Computed values

r2SCAN+rVV10 run on 15R-zinc sulfide finished: calculated largest Eg near the Fermi energy = 2.762 eV, calculated E_gap (HOMO-LUMO) = 2.762 eV [expt.: ZnS (β, F-43m): band gap 3.6 eV (0 K)]
TM run on Ru5Rh7 [P2/m, No. 10] finished: D(E) averaged from about 0.4 eV below to about 0.4 eV above EF = 1.063 states/eV per atom
GAM run on VPd4Cu3 [Pmma, No. 51], neutral Pd on the vanadium site (Pd_V), 32-atom simulation cell finished: D(E) averaged from about 0.4 eV below to about 0.4 eV above EF = 0.669 states/eV per atom, spin polarisation in the vicinity of the Fermi level = 44.70 %, total spin magnetic moment of the cell = 5.64 μB, max. atomic spin moment ms = 1.644 μB
MS0 run on Cs3RbS2 [P-4m2], O substituting for S, 1 in 16 finished: calculated largest Eg near the Fermi energy = 1.957 eV, calculated E_gap (HOMO-LUMO) = 1.957 eV
DFT (PBEsol) run on Sc5Si3 [P63/mcm, No. 193], neutral vacancy on the Sc sublattice (VSc) (15-fold site), 32-atom simulation cell finished: D(E) averaged from about 0.4 eV below to about 0.4 eV above EF = 0.751 states/eV per atom
r2SCAN meta-GGA run on BaSrPtO3 [C2/m, No. 12], Se replacing O (SeO) (site 2 of 3), site fraction 1/18 finished: lattice constant a = 13.87 Å, unit cell dimension b = 4.024 Å, lattice parameter c = 7.687 Å, mean nearest-neighbor distance dNN of the dopant site = 2.389 Å, relative change in volume per atom = 4.120 %
HSE06 hybrid DFT run on AuTlBr4 [C2/m], Ga substituting for Tl, 12.5% Ga finished: calculated largest Eg near the Fermi energy = 1.468 eV, calculated E_gap (HOMO-LUMO) = 1.468 eV
DFT (PBEsol) run on Li4Tl2Al2Se5S3 [P1] finished: theoretical density = 4.321 g/cm^3, mean nearest-neighbour (NN) spacing = 2.385 Å, lattice constant a = 6.902 Å, unit cell dimension b = 6.929 Å, lattice parameter c = 8.250 Å, mean interatomic distance between selenium and its 4 nearest neighbouring atoms = 2.529 Å
PET-OMat-S (machine-learned potential) run on Pd3NiGe8 [C2, No. 5] finished: formation energy per atom = -0.21 eV/atom
SG4 run on Cu2GeSSe2 [Cm], Ga substituting for Ge, 1 in 5 finished: D(E) averaged from about 0.4 eV below to about 0.4 eV above EF = 0.264 states/eV per atom
MS0 run on ScIn2AlN4 [I-4], (100) surface, 9.6 Å film finished: electron affinity (EA) = 4.95 eV
r2SCAN meta-GGA run on ZrAuZn2 [F-43m], (110) surface, 6.8 Å film finished: E_surf = 1.35 J/m²